Formula, Space group, Method, Remark, net magnetization [Bohr magnetons per atom]
NpSb2, P4/nmm, PBEsol, not the ground state, 1.09